| Formula | Space group | Method | E_f [eV/atom] |
|---|---|---|---|
| Mg2CdTe3 | P42/mmc | r²SCAN | -0.8 |